DFT results

OFR2 run on V4CuGa (Cmmm, #65) finished: density of states within about 0.2 eV of the Fermi level = 1.345 states/eV per atom
HSE06 hybrid DFT run on NiAlGe (F-43m, #216), +2.4% strain applied along the [110] axis finished: density of states within about 0.2 eV of the Fermi level = 0.271 states/eV per atom, mean Fermi velocity = 11.02 10⁵ m/s, energy relative to the unstrained cell = 3.543 meV/atom, uniaxial stress, positive in tension = 3.873 GPa